{"compound": "clean h-La2O3(0001) surface", "system": "C atom (bonded to 3 F and C; one of 2 alike) of intact adsorbed hexafluoroacetylacetone (enol), coverage 0.83 per nm²", "method": "HSE06 ΔSCF on r2SCAN+rVV10 geometries", "remark": "its lab check passed, but had no case like this; a little less sure, as it converged slowly", "binding energy Eb of the carbon 1s level with respect to the vacuum level of the surface without adsorbates (calibrated to one measured line) [eV]": 297.02}
{"compound": "Ru(C6H6)(chd) adsorbed on Ru(10-15) precovered with 5.9 NH per nm²", "system": "1.69 nm² cell, chd: 1,3-cyclohexadiene", "method": "r2SCAN+rVV10//rev-vdW-DF2", "remark": "the same calculation in rev-vdW-DF2 missed its lab check on clean surfaces; the layer rearranges into a higher form than its reference, and a lower one may exist; an adsorbate's ring lies on the surface, and has nearly left its metal; an adsorbed state may be short-lived; the search may have missed a lower arrangement of the layer", "adsorption energy difference from the bare surface (positive if weaker) [eV]": 2.25}
{"compound": "single Nb atom adsorbed on Al(111)", "method": "transition-state theory on r2SCAN+rVV10", "remark": "this method missed its lab check on barriers; functionals disagree on its spin; only a scale, as the barrier is under 3 kT", "jump rate per path along the easiest diffusion direction at 400 °C [s⁻¹]": 1.9e+11}
{"compound": "Si(110) surface with each topmost Si atom bonded to one H atom", "system": "etch step (*Si)(*SiH)2Si(CH3) + H2O(g) → (*Si)(*SiH)Si(CH3)(OH) + *SiH2 (H2O breaking the Si-Si chain bond), 1.25 nm² cell", "method": "RPBE//r2SCAN+rVV10", "remark": "not checked against measurements", "pre-reaction adsorption energy (negative = favorable) [eV]": 0.03, "product energy minus the sum of the isolated reactant energies [eV]": 1.36}
{"compound": "Hf–N bond cleavage in HfF3-NHHf(OH)3 (a cluster model of the oxidized hafnium nitride surface) by F⁻ in aqueous solution", "system": "3 further explicit waters, etchant at 1 mol/L, a path on which the metal first binds the new group", "method": "ωB97M-V/SMD//B3LYP-D4", "remark": "this method missed its lab check; the change with temperature is unreliable; the metal has fewer neighbors than in many solids, so may react far more easily than its film; the metal may hold too few waters; ωB97M-V's barriers on metals are below measured ones; forms with a further bridge, which can be much lower, were left out", "Gibbs energy of activation at 80 °C taken as the largest increase from the reactants or any preceding minimum [kJ/mol]": 99.3, "common logarithm of the transition-state theory (TST) rate per bond per second in 1 molar etchant at 80 °C": -1.8}
{"compound": "oxygen vacancy near the a-Y2O3/a-SiO2 interface", "system": "1.7 Å into the amorphous Y2O3 from interface 1, at a site bonded to 4 Y", "method": "TASK", "remark": "one site in one model; a metastable level in HSE06; the same calculation in HSE06 missed its lab check", "E(+1/0) − EV, with EV of amorphous Y2O3 [eV]": 3.77}
{"compound": "Zn substituting for Si at the (131) twin boundary in C54 TiSi2", "system": "one solute atom per 0.73 nm², with a the shortest axis and c the longest", "method": "RPBE", "remark": "not checked against measurements", "Rice-Wang change in work of separation per solute atom, solute left in its as-cleaved position (negative if embrittling) [eV]": -0.07}
{"compound": "amorphous GaZnO_x (Ga/Zn = 2/1)", "system": "O atom (neighbours Ga at 1.86 Å (which has 4 O), Zn at 2.00 Å (4 O), Zn at 2.01 Å (4 O), Zn at 2.15 Å (4 O)), defect-free, quenched sample 8, rearranged to a lower form, 1 eV broadening, energy scale calibrated to ZnO's measured peak", "method": "r2SCAN with half a core hole", "remark": "not checked against measurements; a learned potential made the glass", "height of the only peak in the O K-edge absorption cross-section [Mb]": 1.82}
{"compound": "the gas-phase protolysis Pt(CH3)(NH2)2Cp + NH3 → Pt(NH2)3Cp + CH4", "method": "ωB97M-V//ωB97X-D3(BJ)", "transmission coefficient κ (Eckart tunneling, highest TS, 100 °C)": 4.1, "transmission coefficient κ (Eckart tunneling, highest TS, 200 °C)": 2.2, "transmission coefficient κ (Eckart tunneling, highest TS, 300 °C)": 1.7, "transmission coefficient κ (Eckart tunneling, highest TS, 400 °C)": 1.4}
{"compound": "amorphous Ga-Zn oxide (Ga:Zn = 1:5)", "system": "Zn atom (bonded to 5 O; 3.12 Å from the defect) at an O vacancy (charge 0; the missing O was bonded to 4 Zn; nearest metals Zn at 1.6 Å, Zn at 1.7 Å, Zn at 1.9 Å, Zn at 2.4 Å and Zn at 3.1 Å)", "method": "LAK on r2SCAN geometries", "remark": "such values missed their lab check; a learned potential made the glass", "⁶⁷Zn quadrupolar coupling constant C_Q [MHz]": -15.0}
{"compound": "wurtzite gallium mononitride", "system": "Mn incorporated on the Ga sublattice adjacent to F incorporated on the N sublattice, charge +1, spin 5/2, about Cs symmetry, nucleus: Mn with 3 N at 2.02 to 2.03 Å and 1 F at 2.29 Å, part of the defect and with the most spin", "method": "HSE06", "remark": "transition-metal guests' couplings missed their lab check; the orbital term is left out, and may be large", "isotropic hyperfine constant a of ⁵⁵Mn [MHz]": -61.0, "⁵⁵Mn anisotropic hyperfine coupling b (A∥ = a + 2b) [MHz]": -4.83}
{"compound": "OH-covered a-InGaZnO4 with 6.9 OH nm⁻²", "system": "reaction O-BCl2* + H2O → O-BCl(OH)* + HCl (co-reactant's ligand exchange; following O-H* + BCl3 → O-BCl2* + HCl; the grafted B is bonded to one O and one OH of the surface), 1.16 nm² cell", "method": "RPBE//r2SCAN+rVV10", "remark": "not checked against measurements; one patch of a glass that a learned potential made; the starting surface has a lower form", "reaction energy at the most stable site found, from separated reactants to separated products [eV]": -0.38}
{"compound": "bare m-WO3(001)", "system": "reaction AlMe3 → AlMe2* + Me* (dissociative adsorption), 1.08 nm² cell", "method": "transition-state theory on HSE06-D3(BJ)//r2SCAN+rVV10", "remark": "r2SCAN+rVV10 missed its lab check on barriers", "common logarithm of the barrier-crossing frequency per free site, in s⁻¹, from the gas at 1 Torr and 200 °C": 1.5, "common logarithm of the barrier-crossing frequency per free site, in s⁻¹, from the gas at 1 Torr and 300 °C": 1.0, "common logarithm of the barrier-crossing frequency per free site, in s⁻¹, from the gas at 1 Torr and 400 °C": 0.7}
{"compound": "luzonite-type Ga0.75Al0.25As", "system": "Si interstitial, an ordered alloy", "method": "r2SCAN with HSE06 band edges", "remark": "a charge may not be stable; a lower state may be missing", "charge-state transition level (0/−2) referenced to the VBM [eV]": 1.57, "charge-state transition level (0/−2) under the CBM [eV]": 0.10}
{"compound": "cubic yttrium sesquioxide", "space_group": "Ia-3", "system": "H interstitial adjacent to Zr incorporated on the Y sublattice, charge -1, spin 1/2, on the Y site with 6 O at a mean 2.28 Å, about C1 symmetry, nucleus: Y with 6 O at 2.25 to 2.36 Å, 3.78 Å from the atom with the most spin", "method": "DD-PBE0 on HSE06 geometries", "∫(ρ↑ − ρ↓) dV over the atom's Voronoi cell [electrons]": 0.062}
{"compound": "β-trisilicon tetranitride", "system": "Ti incorporated on the Si sublattice adjacent to C incorporated on the Si sublattice, charge -3, spin 1/2, about C1 symmetry, nucleus: Si with 4 N at 1.65 to 1.75 Å, 3.08 Å from the atom with the most spin", "method": "r2SCAN on HSE06 geometries", "∫(ρ↑ − ρ↓) dV over the atom's Voronoi cell [electrons]": 0.005}
{"compound": "a-In–Ga–Zn–O with cation ratio In:Ga:Zn = 5:1:6", "system": "O atom (bonded to 2 In and 2 Zn; 3.93 Å from the defect) at interstitial H (charge +1; as a hydroxyl; nearest metals Zn at 2.5 Å, Zn at 2.5 Å, Zn at 2.5 Å, Zn at 2.6 Å and Zn at 2.8 Å)", "method": "r²SCAN", "remark": "not checked against measurements; a learned potential made the glass; includes a lasting rearrangement of the glass; without the cell's charged background, about 0.2 eV higher per unit of positive charge; with the core hole its sign may differ", "initial-state contribution to the O 1s binding energy shift from the average over O atoms in the defect-free film [eV]": 0.22, "initial-state O 1s core-level binding energy shift relative to the same atom in the defect-free structure [eV]": 0.14}
{"compound": "chlorinated rutile TiO2(110), with 2.6 terminal Cl and 2.6 bridging Cl per nm²", "system": "Ru atom (bonded to 4 O) of intact adsorbed RuO4, coverage 0.87 per nm²", "method": "r2SCAN ΔSCF on r2SCAN+rVV10 geometries", "remark": "its lab check passed, but had no case like this; its calibration, in a metal, may not carry over; less sure, as electrons probably drifted into a level that the hole pulls down; functionals disagree widely; less sure for a transition metal in a compound", "binding energy Eb of the ruthenium 3d5/2 level with respect to the vacuum level of the surface without adsorbates (calibrated to one measured line) [eV]": 293.49}
{"compound": "an NbOI2-type monolayer of TiOF2", "system": "relaxed from a polar start", "method": "r2SCAN+rVV10", "remark": "not checked against measurements; the polar form is unstable; another form is lower than the polar one", "shortest Ti–O bond length for 6-coordinate Ti [Å]": 1.68, "maximum Ti–O bond length for Ti with coordination number 6 [Å]": 2.05, "Ti–F interatomic distance around Ti with 6 nearest neighbours [Å]": 1.97}
{"compound": "bare Cu(111) surface", "system": "N atom (bonded to 2 C and Si) of intact adsorbed SiH2(NMe2)2, coverage 1.14 per nm²", "method": "r2SCAN ΔSCF on r2SCAN+rVV10 geometries", "remark": "its lab check passed, but had no case like this; the hole is probably overscreened in this small cell", "binding energy of the N 1s photoemission line (zero at the Fermi level, calibrated using one measured line) [eV]": 398.67}
{"compound": "gas-phase ion-pair formation e⁻ + HfH(NMe2)2 → HfH(NMe2)⁻ + NMe2⁺ (rearranged) + e⁻", "method": "B2GP-PLYP-D3(BJ)//ωB97X-D3(BJ)", "remark": "not checked against measurements; spin-contaminated", "thermochemical threshold at 0 K [eV]": 9.74}
{"compound": "zinc-blende GaAs", "space_group": "F-43m", "system": "interstitial Co, charge +1, spin 1, about Td symmetry, nucleus: As with 4 Ga at 2.41 to 2.46 Å, 4.98 Å from the atom with the most spin, mean of 4 alike", "method": "PBEsol on HSE06 geometries", "remark": "the isotropic part lacks core polarization; in a test radical the isotropic part was over 25% off the all-electron value", "Fermi contact hyperfine constant of ⁷⁵As [MHz]": -2.83, "b(⁷⁵As) (anisotropic hf term, A∥ = a + 2b) [MHz]": -0.01}
{"compound": "amorphous phase of Zr2Al2O7", "system": "one N2 molecule, at one cell's lowest site, centred 2.17 Å from the nearest atom of the undisturbed glass, closest contact N to Zr 2.47 Å, at rest", "method": "r2SCAN+rVV10", "remark": "a learned potential made the glass; bonds of the glass change; for the intact gas, which may also react with the glass", "highest harmonic normal-mode frequency of the gas species with the glass network fixed [cm^-1]": 2420, "2nd highest harmonic frequency from the guest-only partial Hessian [cm^-1]": 320, "rigid-host harmonic frequency ω of guest mode 3 (in descending order of frequency) [cm^-1]": 280, "4th highest harmonic eigenfrequency of the guest with the glass immobilised [cm^-1]": 250, "5th highest harmonic eigenfrequency of the guest with the glass immobilised [cm^-1]": 240, "6th highest harmonic eigenfrequency of the guest with the glass immobilised [cm^-1]": 200}
{"compound": "cubic ruthenium monoaluminide", "space_group": "Pm-3m", "system": "vacancy-mediated vanadium diffusion, starting from V on Ru's site and a vacancy of Ru, whose lowest pair has V moved to Al's site", "method": "r²SCAN", "remark": "not checked against measurements; an upper bound; activation energies built on it missed their lab check", "activation energy for migration in three dimensions [eV]": 2.16, "highest transition-state energy among the impurity hops, referenced to the ground-state impurity–vacancy complex [eV]": 2.07}